First-principles data

| Formula | System | Method | Remark | Result |
|---|---|---|---|---|
| amorphous Ga-Zn oxide (Ga:Zn = 5:1) | Ga atom (bonded to 6 O at 1.88 to 2.29 Å), defect-free, quenched sample 7 | r2SCAN meta-GGA | such values missed their lab check; a learned potential made the glass | quadrupole interaction constant C_Q of the ⁷¹Ga nucleus 28.1 MHz; η$_{Q}$ 0.38 |
| a-InGaZnO (In:Ga:Zn = 10:1:1) | Ga atom (with a share of the trapped electrons; neighbours O at 1.84, 1.86 and 1.94 Å; nearest metal In at 2.76 Å; 1.69 Å from the defect) at an O vacancy (charge 0; the missing O was bonded to 2 In, 1 Ga and 1 Zn; nearest metals In at 1.4 Å, Ga at 1.7 Å, In at 2.5 Å, Zn at 2.6 Å and In at 3.5 Å) | r2SCAN meta-GGA | such values missed their lab check; a learned potential made the glass | quadrupole interaction constant C_Q of the ⁷¹Ga nucleus 18.7 MHz; η$_{Q}$ 0.15 |
| gallium zinc oxide (amorphous, 2 Ga per 1 Zn) | Ga atom (bonded to 4 O; 3.51 Å from the defect) at an O vacancy (charge 0; the missing O was bonded to 3 Ga; nearest metals Ga at 1.5 Å, Ga at 1.9 Å, Ga at 2.2 Å, Ga at 3.1 Å and Zn at 3.4 Å) | LAK on r2SCAN geometries | such values missed their lab check; a learned potential made the glass; includes a lasting rearrangement of the glass | quadrupole interaction constant C_Q of the ⁷¹Ga nucleus -15.7 MHz |
| indium gallium oxide (amorphous, 1 In per 5 Ga) | Ga atom (bonded to 4 O; 2.90 Å from the defect) at an O vacancy (charge +2; the missing O was bonded to 1 In and 2 Ga; nearest metals Ga at 2.2 Å, In at 2.3 Å, Ga at 2.7 Å, Ga at 2.9 Å and Ga at 3.3 Å) | HSE06 on r2SCAN geometries | such values missed their lab check; a learned potential made the glass | quadrupole interaction constant C_Q of the ⁷¹Ga nucleus 28.9 MHz |
| amorphous In-Ga-Zn oxide (In:Ga:Zn = 1:4:1) | Ga atom (bonded to 5 O; 3.85 Å from the defect) at an O vacancy holding two H (charge 0; as two H on metals; the missing O was bonded to 3 Ga and 1 Zn; nearest metals Ga at 1.7 Å, Ga at 2.0 Å, Ga at 2.4 Å, Zn at 2.7 Å and Ga at 3.5 Å) | HSE06 on r2SCAN geometries | such values missed their lab check; a learned potential made the glass | quadrupole interaction constant C_Q of the ⁷¹Ga nucleus 12.1 MHz |
| a-InGaZnO (In:Ga:Zn = 2:3:1) | Ga atom (neighbours O at 1.85, 1.86 and 1.87 Å; H at 1.62 Å; nearest metal Ga at 3.05 Å; 1.62 Å from the defect) at an O vacancy holding one H (charge +1; as H on metal; the missing O was bonded to 2 In and 2 Ga; nearest metals Ga at 1.9 Å, Ga at 2.2 Å, In at 2.4 Å, In at 2.4 Å and Zn at 3.5 Å) | HSE06 on r2SCAN geometries | such values missed their lab check; a learned potential made the glass | quadrupole interaction constant C_Q of the ⁷¹Ga nucleus 8.6 MHz; η$_{Q}$ 0.44 |
| amorphous In-Ga oxide (In:Ga = 1:2) | Ga atom (neighbours O at 1.95, 1.97, 1.98 and 2.12 Å; H at 1.59 Å; nearest metal Ga at 3.02 Å; 1.59 Å from the defect) at an O vacancy holding two H (charge 0; as two H on metals; the missing O was bonded to 3 Ga; nearest metals Ga at 1.9 Å, Ga at 2.3 Å, Ga at 2.4 Å, Ga at 2.9 Å and Ga at 3.0 Å) | HSE06 on r2SCAN geometries | such values missed their lab check; a learned potential made the glass | quadrupole interaction constant C_Q of the ⁷¹Ga nucleus -24.2 MHz; η$_{Q}$ 0.63 |
| gallium zinc oxide (amorphous, 1 Ga per 1 Zn) | Ga atom (bonded to 4 O; 3.91 Å from the defect) at interstitial H (charge -1; as H on metal; nearest metals Zn at 1.6 Å, Ga at 1.8 Å, Zn at 2.4 Å, Ga at 3.0 Å and Zn at 3.1 Å) | LAK on r2SCAN geometries | such values missed their lab check; a learned potential made the glass; usually not the lowest form at this charge | quadrupole interaction constant C_Q of the ⁷¹Ga nucleus -7.6 MHz |